Computed values

Pt7SbS8 (P1), far pair by r2SCAN -> energy of the pair relative to the two isolated defects 0.638 eV
Ga19Pb2N9P12 (Cm), middle pair by PBEsol (remark: doubtful: the cells may differ in a second way, such as a distortion that only some of them made, so their differences needn't come from the stated change) -> energy of the pair relative to the two isolated defects -0.348 eV
Hf10MoGe5 (Amm2, #38), far configuration by r2SCAN+SOC (remark: doubtful: it includes the strain energy of another functional's geometry) -> energy of the pair relative to the two isolated defects 0.368 eV
Zr6N7Br (P1, #1), dopants close together by SOGGA (remark: doubtful: the cells may differ in a second way, such as a distortion that only some of them made, so their differences needn't come from the stated change) -> energy of the pair relative to the two isolated defects -5.843 eV